Calculated properties

| formula | symmetry | theory | net magnetic moment [μB/atom] |
|---|---|---|---|
| AuMoS2 | No. 187 | PBE | 0.00 |
| Hf2Bi | No. 12 | r2SCAN+rVV10 | 0.00 |
| PtCdSb | No. 216 | r²SCAN | 0.00 |
| ThS2 | No. 186 | r2SCAN+D4 | 0.00 |